1. spinel GeNi2O4, (311) slab: r²SCAN+U surface energy 1.84 J/m²
2. orthorhombic KTeTl (Pnma, #62), (013) slab: r²SCAN+rVV10 surface energy 0.28 J/m²
3. orthorhombic B2Ta3W4 (Cmmm, #65), (150) slab: r2SCAN meta-GGA surface energy 3.77 J/m²
4. monoclinic B5O26P6PdV (P2, #3), (171) slab: r2SCAN meta-GGA (remark: perhaps lowered by a distortion) surface energy 1.21 J/m²